Simulation summary

formula & symmetry & system & method & V/N [A^3/atom] \\
\hline
Hg2Zn3S2Te3 & Imm2 & -1% uniaxial strain along [100] & HSE12+SOC & 27.1 \\
ordered Mg$_{0.5}$Zn$_{0.5}$S & Pmc2$_1$ & - & LDA & 20.5 \\